Simulation summary

Crystal	Symmetry	Functional	Remark	Theoretical bandgap energy [eV]
WTe3O12	P2	HSE06	-	3.51
DyTl	Pm-3m	r²SCAN	4f levels left out	0.00
LaInTeO6	P-31c	HSE06	-	4.77
Ni2GeSi	Pmc21	HSE06	-	0.00
CaYCuSeS2	Cmcm	HSE06	-	2.10
AgCr(PO4)2	P-1	HSE06	-	1.55
ZnB9N	R-3m	HSE06	-	1.28
Ca2MnO3	P-3m1	r2SCAN+U	-	3.39
VTc2O8	C2/m	HSE06	-	0.78
KNaTeCl6	P312	r2SCAN+rVV10	-	3.28
Fr2CdZn3F12	R-3m	HSE06	-	0.00
LiAgFeBr5	C2/c	HSE06	-	2.51
CdC4N2H4Cl2	C2/m	HSE06	-	3.85
CuOsCl6	C2/m	r2SCAN+rVV10	-	0.19
YbTiSbO6	P312	HSE06	-	4.54
Fe5Cr(PO4)6	R3	r2SCAN+U	-	1.33